According to HSE, tetragonal MgZrNi₂Bi₂ [No. 122] has a calculated smallest valence-to-conduction band gap at the same k-point of 0.339 eV.

At the r²SCAN level, Ru2OsP12 [P1] shows a Ru–neighbour distance averaged over the 6 closest atoms of 2.376 Å.

At the TASK level, the rhombohedral ordered MgSe₀.₅Te₀.₅ (112̄0) surface [No. 166] (8.0 Å film) shows a calculated smallest valence-to-conduction band gap at the same k-point of 3.067 eV.

At the WC level, the rhombohedral La₂CuAl₆Si₄ (101̄1) surface [No. 166] (3.6 Å film) shows a work function Φ of 3.92 eV.